| Formula | Symmetry | Method | Remark | Formation energy referenced to the R-3m phases of CaMgAu4In2 and CaMgAg4In2 [meV/atom] |
|---|---|---|---|---|
| Ag3 Au1 Ca1 In2 Mg1 | #8 | mBEEF | doubtful: it includes the strain energy of another functional's geometry | 1.928 |